First-principles data

formula; space group; case; method; remark; result
bare W(110); -; Mg atom (bonded to 2 C, and to 4 W of the surface) of intact adsorbed MgCp2, coverage 0.88 per nm²; r2SCAN on r2SCAN+rVV10 geometries; partly dissociated, with a bond stretched by over 18%; "Bader charge of Mg (ground state) 1.54 e; Bader charge of Mg (with the core hole, counting its charge) 1.29 e; adsorbate's gain of Bader electrons with the core hole (which overstates the charge transfer) 1.24"
IrSi; Pnma; Mg on Si's site; r²SCAN; -; "Bader charge of Mg 1.60 e; magnetic moment of Mg 0 μB; relaxation volume 4.2 Å³; shortest Mg-Ir distance 2.59 Å; shortest Mg-Si distance 2.74 Å"
magnesia (MgO); -; Al_Mg-F_O, in the q = 0 charge state; r²SCAN; -; "Bader charge of Mg (mean over 2 atoms 2.2 Å from the defect's centre) 1.67 e; Bader charge of Mg (mean over 2 atoms 2.3 Å from the defect's centre) 1.66 e; Bader charge of O (mean over 2 atoms 2.5 Å from the defect's centre) -1.71 e; Bader charge of O (mean over 2 atoms 2.7 Å from the defect's centre) -1.72 e; Bader charge of Mg (one atom 3.2 Å from the defect's centre) 1.65 e; Bader charge of O (one atom 3.3 Å from the defect's centre) -1.70 e"
iridium (Ir); Fm-3m, #225; cleavage fracture on a (111) plane decorated with Mg_Ir substitutional defects, Γ_Mg = 3.91 nm⁻² (1 per 4 primitive 2D cells), cell charge q = 0, cleavage between atomic planes spaced by 2.22 Å, pre-cleavage state with Mg in the host; r²SCAN; -; "Bader charge of Mg 1.59 e; shortest Mg-Ir distance 2.718 Å; expansion normal to the sheet 0.04 Å"